First-principles data

SrGe<sub>2</sub> (space group R-3m) by r²SCAN => calculated band gap 0.00 eV
HfIrCoIn (space group F-43m), (110) surface, 6.7 Å film by HSE06 => calculated band gap 0.00 eV
LaRu<sub>2</sub>B<sub>2</sub>, film with its surfaces parallel to the (010) planes, approximately 9 Å thick by HISS => calculated band gap 0.00 eV
Y<sub>8</sub>Ir<sub>6</sub>CuAu (space group I4/mmm) by PBEsol => calculated band gap 0.00 eV
Au<sub>2</sub>Ag<sub>3</sub>Zn<sub>6</sub>, film with its surfaces parallel to the (001) planes, about 10 Å thick, orientation given in the ordered crystal's axes, with mercury in place of the outermost gold by HISS => calculated band gap 0.00 eV
SrCaAu<sub>2</sub>Zn<sub>2</sub> (space group P-3m1) by r2SCAN+SOC => calculated band gap 0.00 eV
Pb4SSeTe2 (space group P4mm) by PBEsol => calculated band gap 0.19 eV
Na3BrI2 (space group I4/mmm) by HSE06 => calculated band gap 4.70 eV